DFT results

Al<sub>3</sub>GaAs<sub>4</sub> (space group Amm2)
functional: PET-OMat-S+D3(BJ) (machine-learned potential)
atomic volume: 22.8 Å3/atom

NbTaLi<sub>2</sub>O<sub>6</sub> (space group R3), +1.5% biaxial strain parallel to (10-10)
functional: RPBE
strain energy per atom: 2.239 meV atom⁻¹
⟨σ<sub>∥</sub>⟩ (tension positive): 1.901 GPa

CrWO<sub>6</sub> (space group Cmm2)
functional: PBEsol
electron effective mass m*: 0.90 m₀

TiMoSi4 (space group Cmme)
functional: LDA
remark: doubtful
N(E) within ~0.4 eV of E<sub>F</sub>: 0.358 states/eV per atom